Crystal	Case	Method	Remark	Energy relative to the start at s = 0.31 Å [meV per 5-atom cell]	Energy relative to the start at s = 0.62 Å [meV per 5-atom cell]	Energy relative to the start at s = 0.95 Å [meV per 5-atom cell]	Energy relative to the start at s = 1.28 Å [meV per 5-atom cell]	Energy relative to the start at s = 1.59 Å [meV per 5-atom cell]	Energy relative to the start at s = 1.96 Å [meV per 5-atom cell]
α-In₂Se₃-structured Ga₂S₃ single layer	at +4% biaxial strain, uniform polarization reversal at fixed lattice, starting with the fourfold metal below and sixfold above, s is the path length over all atoms	r2SCAN+rVV10	not checked against measurements	5.4	15.8	22.4	20.2	14.8	11.1